{"compound": "TiC2N6H12F6", "space_group": "C2/m", "method": "r2SCAN+rVV10", "F a-axis RMS displacement at 298 K [Å]": 0.153, "u_rms(F) along b at 298 K [Å]": 0.174, "rms displacement of F along c at 298 K [Å]": 0.197}
{"compound": "AgSc(SeO4)2", "space_group": "C2/m", "method": "DFT (r2SCAN)", "Ag a-axis RMS displacement at 298 K [Å]": 0.168, "u_rms(Ag) along b at 298 K [Å]": 0.227, "rms displacement of Ag along c at 298 K [Å]": 0.127, "Sc a-axis RMS displacement at 298 K [Å]": 0.098, "u_rms(Sc) along b at 298 K [Å]": 0.086, "rms displacement of Sc along c at 298 K [Å]": 0.118}
{"compound": "SrCu(SeO3)2", "space_group": "C2/c", "method": "DFT (r2SCAN)", "Se a-axis RMS displacement at 298 K [Å]": 0.107, "u_rms(Se) along b at 298 K [Å]": 0.091, "rms displacement of Se along c at 298 K [Å]": 0.095, "O a-axis RMS displacement at 298 K [Å]": 0.140, "u_rms(O) along b at 298 K [Å]": 0.111, "rms displacement of O along c at 298 K [Å]": 0.110}
{"compound": "CdSnAsP", "space_group": "Cc", "method": "r2SCAN+rVV10", "As a-axis RMS displacement at 298 K [Å]": 0.104, "u_rms(As) along b at 298 K [Å]": 0.103, "rms displacement of As along c at 298 K [Å]": 0.111, "P a-axis RMS displacement at 298 K [Å]": 0.103, "u_rms(P) along b at 298 K [Å]": 0.104, "rms displacement of P along c at 298 K [Å]": 0.099}
{"compound": "SrCa2WO6", "space_group": "R3", "method": "DFT (r2SCAN)", "rms displacement of Sr along c at 298 K [Å]": 0.091, "rms vibrational amplitude of strontium in a direction perpendicular to c at 298 K [Å]": 0.087, "rms displacement of Ca along c at 298 K [Å]": 0.092, "rms vibrational amplitude of calcium in a direction perpendicular to c at 298 K [Å]": 0.084, "rms displacement of W along c at 298 K [Å]": 0.071, "rms vibrational amplitude of tungsten in a direction perpendicular to c at 298 K [Å]": 0.063}
{"compound": "NbV2O6", "space_group": "P1", "method": "r2SCAN+U", "Nb a-axis RMS displacement at 298 K [Å]": 0.060, "u_rms(Nb) along b at 298 K [Å]": 0.063, "rms displacement of Nb along c at 298 K [Å]": 0.053, "V a-axis RMS displacement at 298 K [Å]": 0.057, "u_rms(V) along b at 298 K [Å]": 0.059, "rms displacement of V along c at 298 K [Å]": 0.063}
{"compound": "MgIn2SnAs4", "space_group": "I-42m", "method": "r2SCAN+rVV10", "rms displacement of Mg along c at 298 K [Å]": 0.122, "rms vibrational amplitude of magnesium in a direction perpendicular to c at 298 K [Å]": 0.120, "rms displacement of In along c at 298 K [Å]": 0.114, "rms vibrational amplitude of indium in a direction perpendicular to c at 298 K [Å]": 0.113, "rms displacement of Sn along c at 298 K [Å]": 0.098, "rms vibrational amplitude of tin in a direction perpendicular to c at 298 K [Å]": 0.106}
{"compound": "Ga3AsSe3", "space_group": "Cm", "method": "r2SCAN+rVV10", "Se a-axis RMS displacement at 298 K [Å]": 0.102, "u_rms(Se) along b at 298 K [Å]": 0.117, "rms displacement of Se along c at 298 K [Å]": 0.102}
{"compound": "SrSn3S4", "space_group": "Pm", "method": "r2SCAN+rVV10", "Sr a-axis RMS displacement at 298 K [Å]": 0.099, "u_rms(Sr) along b at 298 K [Å]": 0.093, "rms displacement of Sr along c at 298 K [Å]": 0.116, "Sn a-axis RMS displacement at 298 K [Å]": 0.126, "u_rms(Sn) along b at 298 K [Å]": 0.112, "rms displacement of Sn along c at 298 K [Å]": 0.142}
{"compound": "NiInGaF6", "space_group": "P312", "method": "r2SCAN+U", "rms displacement of F along c at 298 K [Å]": 0.153, "rms vibrational amplitude of fluorine in a direction perpendicular to c at 298 K [Å]": 0.130}
{"compound": "CuMgInTe3", "space_group": "Cm", "method": "r2SCAN+rVV10", "In a-axis RMS displacement at 298 K [Å]": 0.128, "u_rms(In) along b at 298 K [Å]": 0.129, "rms displacement of In along c at 298 K [Å]": 0.131, "Te a-axis RMS displacement at 298 K [Å]": 0.120, "u_rms(Te) along b at 298 K [Å]": 0.123, "rms displacement of Te along c at 298 K [Å]": 0.122}
{"compound": "BaFe2(PO4)2", "space_group": "P1", "method": "r2SCAN+U", "P a-axis RMS displacement at 298 K [Å]": 0.065, "u_rms(P) along b at 298 K [Å]": 0.065, "rms displacement of P along c at 298 K [Å]": 0.076, "O a-axis RMS displacement at 298 K [Å]": 0.086, "u_rms(O) along b at 298 K [Å]": 0.085, "rms displacement of O along c at 298 K [Å]": 0.097}
{"compound": "SrGe3S4", "space_group": "Pm", "method": "DFT (r2SCAN)", "Sr a-axis RMS displacement at 298 K [Å]": 0.100, "u_rms(Sr) along b at 298 K [Å]": 0.086, "rms displacement of Sr along c at 298 K [Å]": 0.118, "Ge a-axis RMS displacement at 298 K [Å]": 0.120, "u_rms(Ge) along b at 298 K [Å]": 0.115, "rms displacement of Ge along c at 298 K [Å]": 0.116}
{"compound": "Ga3VO7", "space_group": "R3m", "method": "DFT (r2SCAN)", "rms displacement of Ga along c at 298 K [Å]": 0.067, "rms vibrational amplitude of gallium in a direction perpendicular to c at 298 K [Å]": 0.069, "rms displacement of V along c at 298 K [Å]": 0.055, "rms vibrational amplitude of vanadium in a direction perpendicular to c at 298 K [Å]": 0.078, "rms displacement of O along c at 298 K [Å]": 0.100, "rms vibrational amplitude of oxygen in a direction perpendicular to c at 298 K [Å]": 0.106}
{"compound": "Cu3TeS3Cl", "space_group": "R3m", "method": "DFT (r2SCAN)", "rms displacement of Cu along c at 298 K [Å]": 0.141, "rms vibrational amplitude of copper in a direction perpendicular to c at 298 K [Å]": 0.154, "rms displacement of Te along c at 298 K [Å]": 0.095, "rms vibrational amplitude of tellurium in a direction perpendicular to c at 298 K [Å]": 0.123, "rms displacement of S along c at 298 K [Å]": 0.111, "rms vibrational amplitude of sulfur in a direction perpendicular to c at 298 K [Å]": 0.110}
{"compound": "CdAlCl4", "space_group": "P-1", "method": "r2SCAN+rVV10", "Cl a-axis RMS displacement at 298 K [Å]": 0.182, "u_rms(Cl) along b at 298 K [Å]": 0.182, "rms displacement of Cl along c at 298 K [Å]": 0.179}